TiSi$_2$(001) [Fddd]/Ti$_2$AlC(0001); r2SCAN+rVV10; work of interfacial separation: 4.28 J/m²; shortest nearest-neighbour distance across the interface: 2.51 Å; contact potential difference Φ(TiSi$_2$) − Φ(Ti$_2$AlC): -1.04 eV